r2SCAN+U run on MnNa2P2O7 in No. 2 finished: frequency of the highest phonon mode = 1238 cm⁻¹, highest long-wavelength LO phonon frequency ω_LO = 1238 cm⁻¹, mean vibrational frequency = 439 cm⁻¹, θ_D (from mean phonon frequency) = 842 K, maximum phonon gap = 212 cm⁻¹, zero-point energy (ZPE) = 81.6 meV atom⁻¹
r2SCAN+U run on CrCsP2O7 in No. 14 finished: frequency of the highest phonon mode = 1267 cm⁻¹, highest long-wavelength LO phonon frequency ω_LO = 1263 cm⁻¹, mean vibrational frequency = 485 cm⁻¹, θ_D (from mean phonon frequency) = 931 K, maximum phonon gap = 135 cm⁻¹, zero-point energy (ZPE) = 90.2 meV atom⁻¹
r²SCAN run on ZrF4 in No. 2 finished: frequency of the highest phonon mode = 649 cm⁻¹, highest long-wavelength LO phonon frequency ω_LO = 649 cm⁻¹, mean vibrational frequency = 304 cm⁻¹, θ_D (from mean phonon frequency) = 583 K, maximum phonon gap = 0 cm⁻¹, zero-point energy (ZPE) = 56.5 meV atom⁻¹
r²SCAN run on CuMg5O6 in C2/m finished: frequency of the highest phonon mode = 671 cm⁻¹, highest long-wavelength LO phonon frequency ω_LO = 671 cm⁻¹, mean vibrational frequency = 378 cm⁻¹, θ_D (from mean phonon frequency) = 725 K, maximum phonon gap = 0 cm⁻¹, zero-point energy (ZPE) = 70.2 meV atom⁻¹
r²SCAN run on CuK2F4 in No. 64 finished: frequency of the highest phonon mode = 522 cm⁻¹, highest long-wavelength LO phonon frequency ω_LO = 522 cm⁻¹, mean vibrational frequency = 207 cm⁻¹, θ_D (from mean phonon frequency) = 396 K, maximum phonon gap = 56 cm⁻¹, zero-point energy (ZPE) = 38.4 meV atom⁻¹; vs expt.: CuK2F4 (tetragonal): Debye temperature = 328.3 K (298 K, from elastic constants, Hill average of measured single-crystal constants, Brillouin scattering)
r2SCAN+rVV10 run on Cs2HgO2 in I4/mmm finished: frequency of the highest phonon mode = 686 cm⁻¹, highest long-wavelength LO phonon frequency ω_LO = 686 cm⁻¹, mean vibrational frequency = 170 cm⁻¹, θ_D (from mean phonon frequency) = 326 K, maximum phonon gap = 334 cm⁻¹, zero-point energy (ZPE) = 31.6 meV atom⁻¹
r2SCAN+rVV10 run on PbSnTe2 in R-3m finished: frequency of the highest phonon mode = 135 cm⁻¹, highest long-wavelength LO phonon frequency ω_LO = 126 cm⁻¹, mean vibrational frequency = 73 cm⁻¹, θ_D (from mean phonon frequency) = 140 K, maximum phonon gap = 0 cm⁻¹, zero-point energy (ZPE) = 13.5 meV atom⁻¹; vs expt.: Pb0.50Sn0.50Te (alloy, NaCl structure, Fm-3m): Debye temperature = 181.7 K (from elastic constants, from room-temperature elastic constants)
r²SCAN run on Sn2Ag2Ba in No. 139 finished: frequency of the highest phonon mode = 160 cm⁻¹, mean vibrational frequency = 91 cm⁻¹, θ_D (from mean phonon frequency) = 175 K, maximum phonon gap = 9 cm⁻¹, zero-point energy (ZPE) = 16.9 meV atom⁻¹, specific heat c_v at 298 K = 0.207 kJ/(kg K)
r²SCAN run on chrysoberyl (Al2BeO4) finished: frequency of the highest phonon mode = 1099 cm⁻¹, highest long-wavelength LO phonon frequency ω_LO = 1099 cm⁻¹, mean vibrational frequency = 540 cm⁻¹, θ_D (from mean phonon frequency) = 1035 K, maximum phonon gap = 0 cm⁻¹, zero-point energy (ZPE) = 100.4 meV atom⁻¹; vs expt.: Debye temperature = 1072.1 K (olivine, 298 K, from elastic constants, ultrasonic pulse)
r²SCAN run on Ti2PdBa4O10 in No. 64 finished: frequency of the highest phonon mode = 807 cm⁻¹, highest long-wavelength LO phonon frequency ω_LO = 807 cm⁻¹, mean vibrational frequency = 304 cm⁻¹, θ_D (from mean phonon frequency) = 583 K, maximum phonon gap = 35 cm⁻¹, zero-point energy (ZPE) = 56.5 meV atom⁻¹
r²SCAN run on CrMgO4 in No. 12 finished: frequency of the highest phonon mode = 1087 cm⁻¹, highest long-wavelength LO phonon frequency ω_LO = 1087 cm⁻¹, mean vibrational frequency = 426 cm⁻¹, θ_D (from mean phonon frequency) = 818 K, maximum phonon gap = 261 cm⁻¹, zero-point energy (ZPE) = 79.3 meV atom⁻¹
r2SCAN+rVV10 run on KSn2Cl5 in I4/mcm finished: frequency of the highest phonon mode = 264 cm⁻¹, highest long-wavelength LO phonon frequency ω_LO = 263 cm⁻¹, mean vibrational frequency = 119 cm⁻¹, θ_D (from mean phonon frequency) = 228 K, maximum phonon gap = 0 cm⁻¹, zero-point energy (ZPE) = 22.1 meV atom⁻¹